Simulation summary

Compound & Symmetry & System & Functional & Result \\
\hline
rhombohedral Na₃LuCl₆ & R3̄, No. 148 & - & HSE06 hybrid DFT & calculated electronic band gap 6.87 eV \\
triclinic Ca₉In₄N & P1̄, No. 2 & neutral Ca interstitial, 28-site supercell & HSE06 hybrid DFT & density of electronic states g(E) within roughly 0.4 eV on either side of the Fermi level 0.578 states/eV per atom \\